First-principles data

KVMoO6 [P-1]
functional: r²SCAN+rVV10
theoretical band gap: 3.00 eV